Calculated properties

rhombohedral InMg$_{2}$SbO$_{6}$ (R3, #146) by G0W0 with the Bethe-Salpeter equation (from r2SCAN) => lowest direct excitonic transition energy from G₀W₀ and the Bethe–Salpeter equation 4.56 eV, computed binding energy of the exciton associated with the optical gap 0.34 eV